monoclinic scandium oxide, Cr substituting for Sc (site 3 of 3), sublattice concentration 1/12 / r²SCAN+rVV10 / total magnetization of the cell: 3 μ_B / maximum site-projected spin moment: 2.540 μ_B
Ag3Cu4 [R-3m, No. 166], Mg substituting for Ag (next to 12 Ag), 16.7% Mg doping / r2SCAN / DOS near E_F (about ±0.4 eV): 0.278 states/eV per atom
Zr3WN6 [Cmc21], neutral Ar interstitial, 40-atom cell / PBEsol / greatest distance moved by any host atom: 1.655 Å
TaSnPtS6 [P1] / r²SCAN+rVV10 (remark: doubtful: the cell's symmetry or starting geometry may have kept it from a lower structure) / DOS near E_F (about ±0.4 eV): 0.322 states/eV per atom
(11-20)-oriented SrHOCl surface [P63mc, No. 186], thickness t = 10.3 Å / r²SCAN+D4 (remark: doubtful: it includes the strain energy of another functional's geometry) / γ_surf: 0.6 J/m^2
HfS2Cl2 [C2/m, No. 12] / B1WC / calculated band gap: 2.6 eV
Y4FeZn3 [P4/mmm, No. 123] / HISS (remark: doubtful: the cells may be in different spin or electronic states, so their differences needn't come from the stated change) / DOS near E_F (about ±0.4 eV): 0.536 states/eV per atom / spin polarisation of the electronic states near the Fermi level: 1.16 % / maximum site-projected spin moment: 3.470 μ_B
In4Au3SnBi [P3m1, No. 156], Ge substituting for In (site 4 of 4), sublattice concentration 1/16 / HSE06 / ΔE_sub: 0.7 eV
beta-Mn3Al9Si, Mo substituting for Mn, sublattice concentration 1/6 / SOGGA (remark: doubtful: the moment doesn't fit the electron count, so bands are partly filled on this k-mesh) / total magnetization of the cell: 4.117 μ_B / maximum site-projected spin moment: 1.088 μ_B
wolframite-type MgMoO4 [P2/c], Ir substituting for Mg, 1 in 4 / r2SCAN / lattice constant a: 4.651 Å / lattice parameter b: 5.671 Å / unit-cell parameter c: 4.933 Å / average of the 6 shortest interatomic distances from the doping site: 2.034 Å / relative change in mean atomic volume: -0.359 %
Pt2Cu3Al4 [P2/m, No. 10], neutral Pt vacancy (site 2 of 2), 36-atom supercell / PBEsol / DOS near E_F (about ±0.4 eV): 0.360 states/eV per atom
TiRhCo2 [P4/mmm, No. 123], neutral Ti on the Rh site, 32-atom supercell / r²SCAN+rVV10 / DOS near E_F (about ±0.4 eV): 1.075 states/eV per atom
AuCu6In2 [C2/m, No. 12] / PBEsol / bulk modulus K: 134 GPa
(1 0 1)-oriented Mn8Co surface [I4/mmm, No. 139], thickness t = 9.4 Å / PBEsol (remark: doubtful) / electron work function: 4.2 eV
Cu21Si2Ge [Immm, No. 71] / PET-MAD-S 1.6 (machine-learned potential) / volume per atom: 12 Å³/atom
TaRhCu4 [F-43m, No. 216], neutral H interstitial, 24-atom cell, μ_i = μ_i(pure element) / PBEsol / E_form: 0.2 eV
(1 0 0)-oriented LaIrPtSi2 surface [P4/nmm, No. 129], thickness t = 8.4 Å / WC / electron work function: 4.2 eV
Zr3Nb2Ge3 [P63/mcm], In substituting for Ge, 1 in 12 / r2SCAN / ΔE_sub: 1.5 eV
ordered Sn0.5Ge0.5S0.25Te0.75 [Pm, No. 6], neutral Ge on the Sn site (2-fold site), 32-atom cell, μ_i = μ_i(pure element) / SevenNet-l3i5 (machine-learned potential) (remark: doubtful: it includes the strain energy of another functional's geometry) / E_form: 0.4 eV
Pt3Au [Pm-3m, No. 221] / r²SCAN+SOC / DOS near E_F (about ±0.4 eV): 0.975 states/eV per atom
InGaTe2 [I4/mcm], (101) surface, 7.8 Å film / PBEsol / avg. NN distance r_NN: 2.723 Å / film thickness (nucleus to nucleus): 6.158 Å / minimum distance between any two atoms: 2.479 Å
CoI3 [R-3], sheet, 2 layers / HSE12s+SOC / calculated band gap: 1.5 eV
Zn2SiF8 [C2/m], O substituting for F (2-fold site), 1 in 24 / TM / total magnetization of the cell: 1.001 μ_B / maximum site-projected spin moment: 0.692 μ_B
Sn3GeSi2 [Cm], (010) surface, 8.5 Å film, hydrogen-capped / rMS-RPBEl / calculated E_g^dir: 1.243 eV